{"compound": "Ba2 Mg1 O6 U1", "space_group": "Fm-3m", "system": "biaxially strained by +3% in the (111) plane, cell otherwise fixed", "method": "DFT (r2SCAN)", "E_strained − E_unstrained [meV/atom]": 21.37, "average in-plane stress (tensile positive) [GPa]": 7.206}
{"compound": "PbZrO3", "space_group": "Amm2", "method": "hybrid DFT (HSE06)", "theoretical Eg [eV]": 3.69}
{"compound": "Cr1 Hf1 N1", "space_group": "P4/nmm", "method": "BEEF-vdW", "density of states within about 0.2 eV of the Fermi energy [states/eV per atom]": 0.543}
{"compound": "Al2 Ga2 N5 Sc1", "space_group": "I-4m2", "method": "hybrid DFT (HSE06)", "theoretical minimum direct band gap [eV]": 3.691}
{"compound": "Al5 As2 Ga1 P4", "space_group": "Cm", "system": "(001)-plane biaxial strain: -2%", "method": "DFT (LDA)", "electron effective mass m* [m_e]": 0.37}
{"compound": "Ag3 As1 Ba2 Sb2 Sr1", "space_group": "Amm2", "method": "DFT (r2SCAN)", "E_f [eV per atom]": -0.78}
{"compound": "Ir2 Ta3 V1", "space_group": "Fmm2", "system": "cell parameters taken from Ta3VCo2", "method": "r2SCAN+rVV10", "density of states within about 0.2 eV of the Fermi energy [states/eV per atom]": 0.648}
{"compound": "Mg1 Mo1 O4", "space_group": "I41/a", "method": "hybrid DFT (HSE06)", "remark": "doubtful", "hole effective mass (harmonic mean over directions) [m_e]": 1.655}
{"compound": "Cr2 N4 Ti1 V1", "space_group": "Pmm2", "system": "pressurized to 4.5 GPa", "method": "SCAN", "net spin moment [Bohr magnetons per atom]": 0.88}
{"compound": "Ca1 H6 Lu1 Na1", "space_group": "P-6", "system": "biaxially strained by +1.6% in the (11-20) plane, cell otherwise fixed", "method": "PET-OMat-S+D3(BJ) (machine-learned potential)", "E_strained − E_unstrained [meV/atom]": 2.148, "average in-plane stress (tensile positive) [GPa]": 2.052}
{"compound": "SrZrTi2O7", "space_group": "C2", "system": "on the lattice of CaZrTi2O7", "method": "r2SCAN-L", "remark": "doubtful", "electron effective mass m* [m_e]": 2.48}
{"compound": "Au1 Hf4 Ir3", "space_group": "Pm", "method": "SevenNet-l3i5 (machine-learned potential)", "remark": "without LO-TO splitting", "highest optical phonon frequency at Γ [1/cm]": 144}